Relaxed structures from a DFT study of Hf on In's site next to Li on Zn's site in InGaZnO4 (P2/m); Ga and Zn ordered in rows, on the In site with 6 O at a mean 2.19 Å

They can include metastable forms, forms that only their symmetry keeps from distorting, and reference structures, such as a clean host or a free molecule. Many lattices were held, and may come from another functional. Learned potentials proposed many of the starting structures, and made any amorphous part.

A supercell with the defect (24 Ga, 1 Hf, 23 In, 1 Li, 96 O and 23 Zn atoms, charge +1, net moment 1 μB), relaxed in HSE06:
168
Lattice="-6.6269 -7.6318 8.5523 -6.6422 7.5823 -8.6074 -3.3892 -9.5682 -8.6349" pbc="T T T"
O -9.961 -1.957 -14.934
O -13.322 -5.794 -12.851
O -8.355 -2.974 -12.834
O -10.012 -0.072 -12.801
O -9.986 -5.765 -12.667
O -6.717 -5.774 -12.7
O -11.661 -2.941 -12.711
O -8.309 2.806 -12.658
In -11.682 -4.835 -11.671
In -10.008 -1.986 -11.722
In -8.349 0.883 -11.673
In -8.372 -4.808 -11.589
O -11.703 -6.757 -10.697
O -8.362 -1.046 -10.697
O -10.031 -3.864 -10.554
O -6.709 -3.856 -10.642
O -8.374 -6.737 -10.533
Ga -13.357 -9.616 -8.658
Zn -11.679 -6.724 -8.705
Zn -5.032 -6.722 -8.651
Zn -6.705 -3.868 -8.653
Zn -8.358 -1.059 -8.716
Ga -6.741 -9.57 -8.606
Ga -14.996 -6.762 -8.648
Ga -8.384 -6.715 -8.581
Ga -10.033 -3.88 -8.589
Ga -11.659 -1.043 -8.623
Ga -5.027 -1.036 -8.605
Ga -6.685 1.737 -8.616
O -6.757 3.702 -8.483
O -13.38 -7.729 -8.44
O -6.774 -7.694 -8.402
O -8.418 -4.843 -8.441
O -10.059 -2.004 -8.419
O -9.98 -7.649 -8.282
O -11.625 -4.805 -8.314
O -4.986 -4.771 -8.28
O -6.641 -1.927 -8.254
O -8.296 0.873 -8.289
O -13.357 -9.626 -6.456
O -6.746 -9.605 -6.458
O -15.021 -6.776 -6.48
O -10.03 -3.888 -6.458
O -6.708 1.896 -6.513
O -8.29 4.66 -6.513
O -9.957 -9.556 -6.353
O -8.394 -6.713 -6.421
O -3.401 -3.87 -6.423
O -11.658 -1.052 -6.42
O -5.046 -1.008 -6.425
O -9.914 1.891 -6.362
O -4.891 4.704 -6.396
Ga -14.961 -10.572 -6.266
O -11.596 -6.669 -6.291
O -4.963 -6.681 -6.346
O -13.22 -3.85 -6.279
O -6.637 -3.837 -6.29
O -8.284 -0.973 -6.267
Ga -8.347 -10.522 -6.155
Ga -9.991 -7.667 -6.152
Ga -8.309 0.916 -6.159
Zn -11.671 -10.562 -6.114
Zn -5.029 -10.52 -6.086
Zn -13.313 -7.688 -6.111
Zn -6.686 -7.66 -6.069
Ga -3.348 -7.657 -6.141
Ga -11.606 -4.799 -6.057
Ga -5.003 -4.798 -6.138
Ga -6.651 -1.937 -6.143
Zn -5 0.928 -6.055
Zn -9.984 -1.985 -5.955
Zn -3.34 -1.93 -6.038
Zn -6.6 3.795 -5.966
Zn -8.364 -4.792 -5.94
O -8.35 -10.53 -4.215
O -9.989 -7.692 -4.209
O -5.006 -4.813 -4.192
O -13.299 -1.943 -4.209
O -6.63 -1.927 -4.207
O -8.289 0.943 -4.219
O -10.02 -13.368 -4.127
O -11.632 -10.568 -4.123
O -13.297 -7.666 -4.113
O -6.658 -7.642 -4.084
O -11.535 -4.766 -4.099
O -11.592 0.912 -4.081
O -4.954 0.969 -4.077
O -3.303 -1.917 -4.049
O -8.429 -4.724 -3.943
O -9.959 -2.079 -3.945
In -13.323 -9.61 -3.167
In -8.35 -12.434 -3.124
In -9.999 -9.59 -3.096
In -6.683 -9.572 -3.093
In -11.651 -6.746 -3.129
In -8.33 -6.725 -3.091
In -5.014 -6.711 -3.059
In -13.293 -3.862 -3.149
In -6.635 -3.841 -3.118
In -3.341 -3.84 -3.06
In -11.638 -0.999 -3.062
In -8.287 -0.96 -3.135
In -4.986 -0.972 -3.075
In -1.674 -0.95 -3.057
In -9.955 1.871 -3.074
In -11.652 -12.437 -3.037
In -6.631 1.884 -3.043
In -3.327 1.88 -2.976
Hf -9.97 -3.826 -2.605
O -11.683 -14.369 -2.088
O -6.718 -11.487 -2.091
O -8.351 -8.637 -2.082
O -10.027 -5.835 -2.078
O -3.367 -5.756 -2.053
O -11.723 -2.919 -2.055
O -5.007 -2.895 -2.075
O -6.655 -0.027 -2.073
O -8.351 -14.326 -1.993
O -9.985 -11.49 -1.965
O -11.665 -8.653 -1.992
O -5.019 -8.62 -1.962
O -13.302 -5.771 -1.97
O -6.67 -5.742 -1.958
O -8.212 -2.821 -1.999
O -9.942 -0.04 -1.973
O -1.667 -2.875 -1.913
O -3.331 -0.022 -1.92
O -9.877 -3.814 -0.383
Zn -6.671 -11.478 -0.107
Zn -8.319 -8.623 -0.099
Zn -3.356 -5.748 -0.071
Zn -5.017 -2.868 -0.096
Li -11.545 -2.841 -0.076
Zn -13.238 -0.066 -0.109
Zn -6.642 -0.013 -0.084
Ga -9.999 -11.495 -0.02
Zn -9.981 -5.763 -0.043
Ga -6.672 -5.756 -0.017
Ga -8.312 -2.887 -0.012
Ga -1.773 -2.82 -0.005
O -8.384 -12.461 0.187
O -10.04 -9.613 0.169
O -11.687 -6.789 0.17
O -5.071 -6.744 0.192
O -6.708 -3.869 0.207
O -8.345 -1.01 0.204
O -1.733 -0.964 0.22
O -9.948 -15.271 0.262
O -6.614 -9.546 0.321
O -8.267 -6.684 0.301
O -3.318 -3.798 0.314
O -11.546 -0.954 0.31
O -4.942 -0.94 0.313
O -8.45 -2.973 2.049
O -6.689 -5.763 2.152
O -9.913 -5.645 2.159
O -8.252 -8.564 2.253
O -4.919 -2.836 2.282
Ga -8.29 -6.679 2.436
Zn -8.313 -12.423 2.505
Ga -6.632 -9.54 2.452
Zn -4.987 -6.693 2.538
Zn -6.653 -3.825 2.518
Ga -3.302 -3.813 2.456
Ga -9.976 -3.837 2.642
O -8.332 -6.663 4.375
In -6.633 -5.721 5.508
O -6.674 -7.631 6.513
